SrNb<sub>6</sub>O (#129) by r²SCAN+rVV10 -> magnetization M 0.00 μ_B/atom
TiOsS (#216) by r²SCAN -> magnetization M 0.00 μ_B/atom
ThAu<sub>2</sub>N (#63) by r²SCAN -> magnetization M 0.00 μ_B/atom
La<sub>2</sub>MnPdO<sub>6</sub> (#148) by r²SCAN -> magnetization M 0.50 μ_B/atom
Cd<sub>2</sub>SbBF<sub>4</sub> (#19) by r²SCAN+rVV10 -> magnetization M 0.00 μ_B/atom
Na<sub>2</sub>PbCl<sub>6</sub> (#149) by r²SCAN+rVV10 -> magnetization M 0.00 μ_B/atom
LiRaF<sub>3</sub> (#221) by r²SCAN+rVV10 -> magnetization M 0.00 μ_B/atom
Sr<sub>2</sub>NI (#166) by HSE06+D3 -> magnetization M 0.00 μ_B/atom